DFT-PBEsol predicts that Pt2ZrMgSr in I-4m2 (on the lattice of SrMgTiPt2) has a ρ(300 K) of 53.4 μΩ·cm.
DFT-r2SCAN gives TiMoNbIr in F-43m a ρ(300 K) of 32.7 μΩ·cm.
DFT-PBEsol predicts that Cu2RuTa in I4/mmm has a ρ(300 K) of 16.9 μΩ·cm.
DFT-PBEsol gives BaCuP in P63/mmc (remark: doubtful) a ρ(300 K) of 47.8 μΩ·cm.
DFT-r2SCAN predicts that CuYLaGe in Amm2 has a ρ(300 K) of 117.7 μΩ·cm.
DFT-r2SCAN predicts that VTiGe in Ima2 has a ρ(300 K) of 49.8 μΩ·cm.
DFT-r2SCAN predicts that CaMg2La in Fm-3m has a ρ(300 K) of 41.7 μΩ·cm.
DFT-PBEsol gives LaAuInGe2 in I-4m2 a ρ(300 K) of 35.8 μΩ·cm.
DFT-PBEsol predicts that Ta2BaNaO6 in P4/mmm has a ρ(300 K) of 12.5 μΩ·cm.
DFT-PBEsol gives ZnCu3 in P-6m2 a ρ(300 K) of 3.5 μΩ·cm.
DFT-PBEsol gives Al3Cu in P2/c a ρ(300 K) of 5.3 μΩ·cm.
DFT-PBEsol predicts that ZrHf3C2N2 in P4mm (on the lattice of Hf3TiC2N2) has a ρ(300 K) of 10.7 μΩ·cm.
DFT-r2SCAN predicts that AlWTi in Cmcm has a ρ(300 K) of 34.9 μΩ·cm.
DFT-PBEsol gives Mo3V5 in Cmmm a ρ(300 K) of 12.6 μΩ·cm.
DFT-PBEsol gives AuMg5 in P4/mmm (on the lattice of Mg5Ni) a ρ(300 K) of 5.1 μΩ·cm.
DFT-r2SCAN gives InNi6Ta in P-6m2 a ρ(300 K) of 38.5 μΩ·cm.
DFT-PBEsol predicts that LuLaP2 in P4/mmm (remark: doubtful) has a ρ(300 K) of 61.1 μΩ·cm.
DFT-r2SCAN predicts that Zn2PtBaGe in I4mm has a ρ(300 K) of 25.0 μΩ·cm.
DFT-PBEsol predicts that VCaB4 in P6/mmm has a ρ(300 K) of 19.6 μΩ·cm.
DFT-PBEsol gives Cu4NiPd in P4/mmm a ρ(300 K) of 2.8 μΩ·cm.
DFT-PBEsol predicts that Zn2La3Si in Cmmm (on the lattice of La3Zn2Ga) has a ρ(300 K) of 111.8 μΩ·cm.
DFT-r2SCAN predicts that InZnTiHf in P4mm has a ρ(300 K) of 49.1 μΩ·cm.
DFT-PBEsol predicts that TiRuCu4 in F-43m has a ρ(300 K) of 71.7 μΩ·cm.
DFT-r2SCAN gives Al2ZnAu3 in P4/mmm (on the lattice of Ni3ZnAl2) (remark: doubtful) a ρ(300 K) of 5.9 μΩ·cm.